DFT results

- Rb2Mn3Se4 [Ibam, #72]: r²SCAN Neel temperature 199 K, mean field temperature 888 K
- ScCoNiZn [F-43m]: r²SCAN Neel temperature 252 K, mean field temperature 351 K, fastest magnon speed 94 km/s
- EuRh2Si2 [I4/mmm]: r2SCAN+U Neel temperature 22 K, mean field temperature 29 K, Curie Weiss temperature 7.6 K, magnon bandwidth 3.8 meV; vs measured: Néel temperature = 25 K (Mössbauer), Curie-Weiss temperature = 22 K
- SrMnGa2Ge [P4/mmm]: r²SCAN Neel temperature 624 K, mean field temperature 1000 K